Simulation summary

According to PBEsol, Ag5CuSn2 [Pmm2, no. 25] (under uniaxial strain of -4.5% in the [100] direction) has a longest Cu–X distance (X = first-shell neighbor) of 3.109 angstrom and an average lateral strain of 2.115 %.

At the PBEsol level, Hf2NiCu [Amm2] (-0.5% biaxial strain in the (001) plane) shows a longest Cu–X distance (X = first-shell neighbor) of 2.747 angstrom.

At the PBEsol level, Co4Cu [Cm, no. 8] (under uniaxial strain of -2% in the [100] direction) shows a longest Cu–X distance (X = first-shell neighbor) of 2.492 angstrom and an average lateral strain of 0.641 %.

According to PBEsol, Ag3Cu3Sn2 [Pm, no. 6] (-3% equibiaxial strain in (001)) has a longest Cu–X distance (X = first-shell neighbor) of 3.103 angstrom and an εzz (z normal to the (001) plane) of 4.861 %.